* monoclinic Cr2FeKO8 (space group C2/m, monoclinic): r²SCAN+U volumetric swelling on potassium uptake 8.2 %, average potassium insertion voltage 2.95 V, average binding energy E_b of K in the voids of the host lattice 2.95 eV atom⁻¹, potassium atoms accommodated per host formula unit 1, E_hull of the K-filled phase (that phase excluded from the hull) 59 meV/atom